First-principles data

- reaction Ru(Me-amd)2(CO)* → Ru(Me-amd)(CO)* + Me-amd* on Al-terminated RuAl(100), Me-amd: N,N'-dimethylacetamidinate: rev-vdW-DF2 (remark: the barrier may be too low, as DFT didn't follow the whole path) Ru-N distance in the transition state (breaking bond) 2.96 Å, magnitude of the transition state's imaginary frequency (rigid slab) 31 cm-1, net Bader charge on the adsorbate in the transition state -2.97 e, zero-point correction to the forward barrier -0.04 eV
- the reaction Ru(Me-amd)* + O* → Ru* + CH3NC(CH3)(O)NCH3* on Ru(10-15), Me-amd: N,N'-dimethylacetamidinate: rev-vdW-DF2 (remark: the saddle has no imaginary mode on a rigid slab; the saddle is only one stage's, and another may be higher; the barrier may be too low, as DFT didn't follow the whole path; DFT didn't follow the whole path) Ru-N distance in the transition state (breaking bond) 3.05 Å, C-O distance in the transition state (forming bond) 1.41 Å, net Bader charge on the adsorbate in the transition state -0.96 e, zero-point correction to the forward barrier -0.04 eV